We ran HSE06 on B-doped wurtzite AlN with B on 6.25% of cation sites (σ = 0, monodomain, single SQS configuration, Al45B3N48) (remark: the same calculation in r2SCAN+rVV10 missed its lab check) and found that its d33 is 4.9 pm/V, its d31 is -2.0 pm/V, its d15 is -2.2 pm/V and its d33,f of a substrate-clamped film along the c axis is 3.73 pm/V.